Relaxed structures from a DFT study of the reaction C(CH3)3* → H* + CH2C(CH3)2(g) (β-hydride elimination; the group's β H atom goes to the In atom that bore the alkyl) at two bonded surface atoms (In-C(CH3)3 and bare Sb) on otherwise clean InSb(110)

They can include metastable forms and reference structures, such as a clean host or a free molecule. Learned potentials proposed many of the starting structures, and made any amorphous part.

A slab (C4H21In30Sb30, net moment 1 μB), relaxed in r2SCAN+rVV10 with the first 24 atoms held:
85
Lattice="13.8336 0 0 0 13.0424 0 0 0 30" pbc="T T F"
H 0 1.01 6
H 4.611 1.01 6
H 9.222 1.01 6
H 2.306 3.898 6.024
H 6.917 3.898 6.024
H 11.528 3.898 6.024
H 0 7.532 6
H 4.611 7.532 6
H 9.222 7.532 6
H 2.306 10.419 6.024
H 6.917 10.419 6.024
H 11.528 10.419 6.024
In 0 0 7.429
In 4.611 0 7.429
In 9.222 0 7.429
Sb 2.306 4.891 7.429
Sb 6.917 4.891 7.429
Sb 11.528 4.891 7.429
In 0 6.521 7.429
In 4.611 6.521 7.429
In 9.222 6.521 7.429
Sb 2.306 11.412 7.429
Sb 6.917 11.412 7.429
Sb 11.528 11.412 7.429
In 2.307 3.163 9.68
In 6.917 3.166 9.686
In 11.527 3.165 9.687
In 2.314 9.684 9.683
In 6.91 9.683 9.683
In 11.525 9.681 9.678
Sb 0 1.529 9.758
Sb 4.612 1.531 9.757
Sb 9.22 1.528 9.761
Sb 4.612 8.045 9.772
Sb 0.003 8.061 9.755
Sb 9.219 8.057 9.754
Sb 2.309 4.783 12.006
Sb 6.92 4.782 12.02
Sb 11.534 4.786 12.019
In 0.006 6.425 12.033
In 9.224 6.421 12.033
Sb 6.908 11.247 12.049
Sb 2.309 11.262 12.041
Sb 11.519 11.256 12.035
In 4.616 12.902 12.011
In 9.211 12.897 12.017
In 13.826 12.89 12.006
In 4.616 6.422 12.072
Sb 4.623 1.57 14.26
Sb 9.223 1.578 14.259
Sb 13.824 1.55 14.256
In 2.302 3.18 14.345
Sb 0.018 8.065 14.346
Sb 9.21 8.072 14.336
In 6.915 3.224 14.399
In 11.529 3.204 14.385
Sb 4.602 7.996 14.423
In 2.342 9.706 14.442
In 11.534 9.7 14.434
In 6.882 9.696 14.459
In 9.198 5.902 16.101
In 13.808 5.873 16.088
In 0.007 12.479 16.068
In 4.645 12.5 16.073
In 9.276 12.499 16.055
In 4.542 5.949 16.395
Sb 2.225 4.402 16.879
Sb 6.919 4.495 16.924
Sb 11.499 4.513 16.91
Sb 2.329 11.148 16.903
Sb 11.549 11.097 16.915
Sb 6.968 11.161 16.904
H 4.948 8.901 17.714
H 2.538 8.122 17.927
H 6.266 7.851 18.277
C 5.268 8.228 18.511
C 4.277 7.139 18.76
C 2.845 7.564 18.816
H 2.17 6.722 18.966
H 5.364 8.845 19.418
H 4.031 5.184 19.642
H 5.715 5.748 19.577
C 4.68 6.06 19.712
H 2.717 8.252 19.666
H 4.584 6.447 20.738

A slab (H13In30Sb30, net moment 1 μB), relaxed in r2SCAN+rVV10 with the first 24 atoms held:
73
Lattice="13.8336 0 0 0 13.0424 0 0 0 30" pbc="T T F"
H 0 1.01 6
H 4.611 1.01 6
H 9.222 1.01 6
H 2.306 3.898 6.024
H 6.917 3.898 6.024
H 11.528 3.898 6.024
H 0 7.532 6
H 4.611 7.532 6
H 9.222 7.532 6
H 2.306 10.419 6.024
H 6.917 10.419 6.024
H 11.528 10.419 6.024
In 0 0 7.429
In 4.611 0 7.429
In 9.222 0 7.429
Sb 2.306 4.891 7.429
Sb 6.917 4.891 7.429
Sb 11.528 4.891 7.429
In 0 6.521 7.429
In 4.611 6.521 7.429
In 9.222 6.521 7.429
Sb 2.306 11.412 7.429
Sb 6.917 11.412 7.429
Sb 11.528 11.412 7.429
In 2.303 3.171 9.69
In 6.92 3.171 9.69
In 11.528 3.175 9.695
In 2.311 9.692 9.691
In 6.911 9.692 9.691
In 11.528 9.694 9.691
Sb 4.611 1.535 9.755
Sb 9.224 1.532 9.756
Sb 13.832 1.531 9.756
Sb 4.611 8.049 9.762
Sb 0.001 8.059 9.757
Sb 9.222 8.059 9.757
Sb 2.305 4.776 12.018
Sb 6.917 4.776 12.018
Sb 11.528 4.776 12.034
In 0.002 6.423 12.044
In 9.22 6.423 12.044
Sb 2.309 11.283 12.036
Sb 6.913 11.283 12.036
Sb 11.528 11.291 12.034
In 0.004 12.937 12.04
In 4.611 12.939 12.037
In 9.218 12.938 12.041
In 4.611 6.417 12.053
Sb 0.031 1.593 14.294
Sb 4.611 1.586 14.3
Sb 9.191 1.593 14.294
Sb 0.015 8.091 14.324
Sb 9.206 8.09 14.324
In 11.528 3.199 14.423
Sb 4.61 7.983 14.362
In 2.365 9.701 14.425
In 6.856 9.701 14.424
In 11.527 9.722 14.427
In 2.333 3.279 14.454
In 6.889 3.279 14.454
In 0.028 5.932 16.126
In 9.195 5.931 16.127
In 0.014 12.472 16.064
In 4.611 12.475 16.087
In 9.208 12.472 16.064
In 4.611 6.396 16.728
Sb 2.362 4.632 16.904
Sb 6.861 4.631 16.905
Sb 11.529 4.578 16.901
Sb 2.309 11.092 16.905
Sb 6.913 11.091 16.905
Sb 11.527 11.121 16.896
H 4.611 7.51 18.065
